Simulation summary

- Mg1 O1 (Fm-3m, #225), V_O-Ga_Mg, charge 0, spin 1/2, about C4v symmetry, nucleus: Mg with 5 O at 2.06 to 2.11 Å, 4.03 Å from the atom with the most spin: DD-PBE0 on HSE06 geometries (remark: the isotropic part lacks core polarization) isotropic HFCC of magnesium-25 -43.1 MHz, anisotropic ²⁵Mg hyperfine coupling constant b (A∥ = a + 2b) -2.55 MHz